First-principles data

* Mg$_{2}$Cu$_{5}$ (#139): DFT (PBE) calculated energy band gap 0.0 eV
* Ca$_{2}$SbF (#123): RPBE calculated energy band gap 0.5 eV
* Sb$_{2}$SeTe$_{2}$, freestanding sheet, -1% uniaxial strain along the shortest lattice vector: HSE06@PBE calculated energy band gap 1.1 eV
* ScIn$_{3}$N$_{4}$ (#156), (0001) in-plane biaxial strain of +1.6%, no out-of-plane cell relaxation: HSE06 hybrid DFT calculated energy band gap 1.5 eV